Task: estimate the r2SCAN+rVV10 result for a parallel bilayer of boron phosphide on MoS2 with its upper layer shifted 1/6 of the cell's long diagonal from AbA Ab stacking (sites lettered from the bottom, anions in capitals, strained to a common lattice, AbA Bc is at 1/3) (remark: not checked against measurements).
Answer: energy relative to AbA Bc stacking 27.75 meV per unit cell, interlayer distance between facing atomic planes 3.560 Å and potential step ΔV (upper minus lower vacuum) 150.4 mV